Computed values

Task: estimate the DFT (r2SCAN) result for Ir2Rh (Immm, orthorhombic).
Answer: volume per atom 14 Å^3/atom